Computed values

RPBE//rev-vdW-DF2 predicts that Ni(acac)2 adsorbed on Ni/Si-terminated NiSi(111) precovered with 2.6 H per nm² (1.54 nm² cell, acac: acetylacetonate) (remark: the same calculation in rev-vdW-DF2 missed its lab check on clean surfaces) has a ΔE_ads (negative for stable adsorption) of 0.10 eV.

harmonic transition-state theory on optB88-vdW//rev-vdW-DF2 predicts that the reaction H2O2* → 2 OH* on Rh(111) precovered with 2.5 Me-amd per nm² (1.57 nm² cell, Me-amd: N,N'-dimethylacetamidinate) (remark: the same calculation in rev-vdW-DF2 missed its lab check on clean surfaces' barriers; any barrier to entering the layer is left out) has a log10 of the unblocked reaction probability per gas-surface encounter at 300 °C (no blocking by the layer) of 0.0.

r2SCAN+rVV10//rev-vdW-DF2 predicts that CH₃CH₂CH adsorbate on Mo₅Si₃(110), Si-terminated (remark: the same calculation in rev-vdW-DF2 missed its lab check) has a formation energy ΔE_f with respect to gaseous CH₄ and H₂ of 1.90 eV.

r2SCAN+rVV10 predicts that the reaction Sn-O + H2 → Sn-H + H-O of one molecule with one Sn-O bond in vitreous SnO₂ (at one 2.03 Å bond picked as typical, with the attacked Sn bonded to 6 O, and the leaving O to 3 Sn at angles of 107° and 127° to the bond) (remark: this method missed its lab check on reaction energies; a learned potential made the glass; other bonds change too; the search is unsure in glasses with a metal; reducing the cations instead may be far more favourable; the attacked bond doesn't fully break) has a ΔG_rxn (25 °C, each gas at 1 bar) of 1.60 eV, a ΔG_rxn (400 °C, each gas at 1 bar) of 2.09 eV and a ΔG_rxn (900 °C, each gas at 1 bar) of 2.74 eV.

DD-PBE0 on HSE06 geometries gives the Zn_Ga-V_As complex in ZB gallium(III) arsenide (charge +1, spin 1/2, about Cs symmetry, nucleus: Ga with 4 As at 2.45 to 2.47 Å, 4.04 Å from the atom with the most spin) (remark: this charge is never the stable one; the isotropic part lacks core polarization) a ⁶⁹Ga isotropic hyperfine coupling of 57.5 MHz and a dipolar hyperfine coupling T(⁶⁹Ga) (A∥ = A_iso + 2T) of 4.34 MHz.

r2SCAN+rVV10 gives the reaction O-H* + Ni(EtCp)2 → O-Ni(EtCp)* + EtCpH (first ligand exchange) on silanol-terminated SiO₂(101) in the α-cristobalite structure, α_OH = 4.9 OH/nm² (single silanols only) (1.63 nm² cell) (remark: not checked against measurements) an adsorption energy before reaction (negative if bound) of -0.84 eV, an E(separated products) − E(separated reactants) of 0.33 eV, an E(separated products, best site found) − E(separated reactants) of 0.23 eV, a pre-desorption reaction energy, from separated reactants to adsorbed products of -0.45 eV and a desorption energy of the gaseous product of 0.78 eV.

rev-vdW-DF2 gives Ir(100) carrying a 1,3-cyclohexadiene adlayer (1.86 nm² cell, chd: 1,3-cyclohexadiene) (remark: a forced packing, past saturation) a work function of the adsorbate-covered surface at 3.2 per nm² of 4.09 eV, a mean Bader partial charge summed over each adsorbate, at 3.2 adsorbates per square nanometer of -0.26 e, a work function of the adsorbate-covered surface at 4.3 per nm² of 4.03 eV and a mean Bader partial charge summed over each adsorbate, at 4.3 adsorbates per square nanometer of -0.24 e.

DD-RSH-CAM predicts that Pd_Ba in rhombohedral barium titanium oxide (remark: less sure for a partly filled d or f shell) has a charge-state transition level (-1/-2) referenced to the VBM of 4.35 eV and a charge-state transition level (-1/-2) under the CBM of 0.85 eV.

HSE06 on r2SCAN+rVV10 geometries predicts that Ca-Zr co-doped wurtzite AlN with 16.7% Ca and 16.7% Zr on the cation sites ((0001) film at 0% biaxial strain, one quasi-random Al32Ca8Zr8N48 cell, lowest unconstrained path found for polarization reversal in 48 formula units) (remark: not checked against measurements) has a polarization switching barrier of 25.6 meV per formula unit.

r2SCAN+rVV10 gives an O vacancy near the interface of amorphous Al2O3 on monolayer MoS2 (2.8 Å into the amorphous Al2O3 from interface 2, at a site bonded to 3 Al) (remark: one site in one model; one charge is only metastable; includes a wider rearrangement of the stack; the same calculation in HSE06 missed its lab check) a Fermi level at the +1/0 charge-state crossover, relative to the monolayer MoS₂ VBM of 2.08 eV.

RPBE on rescaled rev-vdW-DF2 geometries gives Pd substituting for one Ru atom 0.8 Å beneath the stepped Ru(101̄5) surface (remark: the same calculation in rev-vdW-DF2 missed its lab check on pure metals) a Pd-for-Ru substitution energy vs. solid palladium and ruthenium of -0.10 eV and a solute segregation energy (zero at the corresponding site 3.9 Å deep, negative where this site is more stable) of -0.62 eV.

HSE06-D3(BJ)//r2SCAN+rVV10 predicts that the reaction O-H* + BCl3 → O-BCl2* + HCl (first ligand exchange) on hydroxylated monoclinic HfO2(-111), with 2.3 terminal OH and 2.3 bridging OH per nm² (1.31 nm² cell) (remark: r2SCAN+rVV10 missed its lab check on barriers; a higher saddle may lie on the way; other bonds change too; the saddle may be that of another motion) has a ΔE‡ relative to the adsorbed reactants of 0.86 eV.